Formula & Space group & Functional & Result \\
\hline
PbNbS2 & P3m1 & r2SCAN & maximum on-site magnetic moment 0.12 μB; magnetic polarization J 0.01 T; modulus of the electron spin polarization P(EF) 10 %; ferromagnetic stabilization energy relative to the lowest competing magnetic order 2 meV per magnetic atom \\
tetragonal HfVCrGa₄ & P4/nmm, No. 129 & r2SCAN & maximum on-site magnetic moment 2.71 μB; magnetic polarization J 0.10 T; modulus of the electron spin polarization P(EF) 16 %; ferromagnetic stabilization energy relative to the lowest competing magnetic order -211 meV per magnetic atom \\
MnOCl & P21/m & r2SCAN+rVV10 & maximum on-site magnetic moment 3.23 μB; magnetic polarization J 0.00 T; ferromagnetic stabilization energy relative to the lowest competing magnetic order -51 meV per magnetic atom \\
cubic Laves phase PuNi2 & Fd-3m & r2SCAN & maximum on-site magnetic moment 4.66 μB; magnetic polarization J 0.00 T; modulus of the electron spin polarization P(EF) 0.0 %; ferromagnetic stabilization energy relative to the lowest competing magnetic order -143 meV per magnetic atom \\